Compound & Space group & System & Theory & Remark & Result & lab value \\
\hline
ZrWNb$_2$Se$_8$ & No. 44 & - & LAK & - & calculated energy band gap 0.00 eV & - \\
CO2 & I-4m2 & - & r2SCAN+D3(BJ) & - & direction-averaged hole mass m$_h$ (harmonic mean) 2.148 m0 & - \\
GeSi$_5$ & No. 156 & at p = 2 GPa & PBEsol0 & - & calculated energy band gap 1.72 eV & - \\
zirconium titanate & No. 65 & - & MACE-MPA-0 (machine-learned potential) & - & volume 12.0 Å³ per atom & - \\
KNbO3 & Pm-3m & - & r2SCAN+rVV10 & - & Voigt-Reuss-Hill Poisson ratio ν$_{VRH}$ 0.237; longitudinal wave velocity of the polycrystalline aggregate 8.861 km s⁻¹; polycrystalline transverse sound velocity 5.202 km s⁻¹; Debye temperature (elastic) 736.3 K & - \\
Nb2TiVO8 & C2/m & +3% shear strain between [010] and [001] & DFT (PBEsol) & - & electronic density of states near the Fermi level (within about 0.4 eV) 0.462 states/eV per atom; spin polarisation near the Fermi level 52.93 %; maximum local spin moment 1.597 Bohr magnetons; ΔE vs. the undeformed cell 3.035 meV/atom; shear stress component 2.978 GPa & - \\
hcp metallic silver & - & (0001) in-plane biaxial strain of -2% & DFT (r2SCAN) & doubtful & ΔE vs. the undeformed cell 8.606 meV/atom & - \\
SnZr$_4$Hf$_3$ & No. 25 & - & DFT-LDA & - & electronic density of states near the Fermi level (within about 0.2 eV) 0.991 states/eV per atom & - \\
Zr3Cu4Ge2 & P-62m & - & TPSS & - & electronic density of states near the Fermi level (within about 0.2 eV) 0.363 states/eV per atom & - \\
CdSnO$_2$ & No. 99 & - & rVV10 & - & electron effective mass 0.40 m0 & - \\
TiPbSr$_2$O$_6$ & No. 123 & - & DFT (PBE) & - & direction-averaged hole mass m$_h$ (harmonic mean) 1.325 m0 & - \\
manganese(IV) oxide & No. 102 & at p = 12 GPa & DFT (r2SCAN) & - & electron effective mass 1.22 m0 & - \\
Sc$_2$LuLaO$_6$ & No. 6 & - & DFT (r2SCAN) & - & ρ 6.377 g/cm^3; average nearest-neighbor distance 2.128 Å; cell length a 5.806 Å; lattice parameter b 3.571 Å; c lattice constant 6.277 Å; ∠(a, c) of the conventional cell 90.99 ° & - \\
potassium tetrafluorogallate & No. 119 & - & PET-MAD-S 1.6+D3(BJ) (machine-learned potential) & - & lowest zone-center optical phonon frequency (negative if imaginary) -42.96 cm-1 & - \\
ZnMgO$_2$ & No. 156 & [11$\bar{2}$0] axis strained uniaxially by -0.8% & rigid-ion Morse (force field) & - & volume 11.8 Å³ per atom & - \\
cubic titanium trialuminide & - & - & DFT (PBEsol) & - & ΔE$_f$ -0.38 eV/atom & TiAl3 (DO22, I4/mmm): formation enthalpy = -146.4 kJ/mol, or -0.3793 eV/atom (298 K) \\
PrMn$_{4}$C$_{4}$ & No. 86 & - & DFT (PBE) & - & volume 10.1 Å³ per atom & - \\
PbSiCTe & No. 160 & at p = 2 GPa & DFT (PBE) & - & volume 25.8 Å³ per atom & - \\
Al$_3$Ga$_2$InN$_6$ & No. 156 & [0001] axis strained uniaxially by -2% & PET-MAD-S 1.6+D3(BJ) (machine-learned potential) & - & volume 11.3 Å³ per atom & - \\
SnSiO$_4$ & No. 5 & (100) in-plane biaxial strain of -1.5% & vdW-DF-cx & - & electron effective mass 0.68 m0 & - \\
SnZrSr$_2$O$_6$ & No. 12 & (001) in-plane biaxial strain of -0.75% & HSE06@PBE & - & calculated smallest valence-to-conduction band gap at the same k-point 5.659 eV & - \\
Mn4SeTe3 & P4mm & +1% biaxial strain in the (001) plane & rev-vdW-DF2 & - & calculated smallest valence-to-conduction band gap at the same k-point 0.639 eV & - \\
zirconium(IV) selenide & - & freestanding sheet, uniaxial strain of -2.4% parallel to the shortest primitive vector & GFN1-xTB (tight binding) & - & ΔE vs. the undeformed cell 3.669 meV/atom; σ$_{2D}$ (uniaxial, tensile positive) -1.131 N/m & - \\
LiKO$_8$I$_2$ & No. 166 & at p = 5 GPa & DFT (PBE) & - & calculated energy band gap 1.24 eV & - \\
MnMgO$_2$ & No. 156 & - & DFT (PBEsol) & not the ground state & second-order elastic constant C$_{33}$ 148.2 GPa; second-order elastic constant C$_{44}$ 33.48 GPa & - \\
NbTaLi$_2$O$_6$ & No. 148 & - & DFT-LDA & - & calculated energy band gap 2.83 eV & - \\
Nb$_4$C$_3$N & No. 221 & - & DFT-LDA & doubtful & electronic density of states near the Fermi level (within about 0.2 eV) 0.362 states/eV per atom & - \\
PtRh & No. 166 & strained +2.4% in shear between [1$\bar{1}$00] and [11$\bar{2}$0] & DFT (PBEsol) & - & average nearest-neighbor distance 2.698 Å; minimum first-shell distance around Rh 2.698 Å; d$_{max}$ from Rh to its first coordination shell 2.754 Å & - \\
PdNi & No. 164 & [1$\bar{1}$00] axis strained uniaxially by -2.25% & DFT (PBE) & - & cell length a 2.656 Å; c lattice constant 8.560 Å; ρ 10.31 g/cm^3; average nearest-neighbor distance 2.534 Å; minimum first-shell distance around Pd 2.636 Å; d$_{max}$ from Pd to its first coordination shell 2.870 Å & - \\
sodium chromium oxide & No. 12 & at p = 12 GPa & RPBE & - & magnetic moment 0.00 Bohr magnetons per atom & - \\
Ga2BiSe4 & P4/nnc & - & DFT-LDA & - & volume 25.8 Å³ per atom & - \\
Ga$_4$Tl$_4$Se$_6$TeS & No. 38 & - & DFT (PBE) & - & ρ 6.439 g/cm^3; average nearest-neighbor distance 2.654 Å; cell length a 6.543 Å; lattice parameter b 11.66 Å; c lattice constant 11.69 Å; mean bond length between the Tl site and its 10 nearest neighbours 3.462 Å & - \\